A Nb substitutional on Si in 4H-silicon carbide [P6_3mc] (4H, Si(k) site, q = +1, defect concentration 1×10²⁰ cm⁻³, free-carrier scattering neglected) was studied in HSE06 (partly with r²SCAN force constants) + T-matrix and Boltzmann transport (remark: the same calculation in r2SCAN missed its lab check on dopants that give free carriers; the defect's scattering is probably a little low; from a small supercell, whose images affect the defect strongly), where its average phonon-defect scattering rate at 2 THz equals 0.84 ns⁻¹, its average phonon-defect scattering rate at 3 THz equals 7.3 ns⁻¹, its average phonon-defect scattering rate at 4 THz equals 94 ns⁻¹, its average phonon-defect scattering rate at 6 THz equals 250 ns⁻¹, its average phonon-defect scattering rate at 8 THz equals 92 ns⁻¹ and its average phonon-defect scattering rate at 12 THz equals 72 ns⁻¹.